Formula  Space group  Case  Theory  Shortest Ru-Cu distance [Å]  Displacement of Ru off the lattice site [Å]
cubic Cu (copper)  Fm-3m  pair of substitutional Al and Ru atoms on the Cu sublattice, cell with 108 lattice sites, actual separation 2.52 Å, nominal site separation 2.53 Å, 4 mutual host neighbours  r2SCAN  2.56  0.00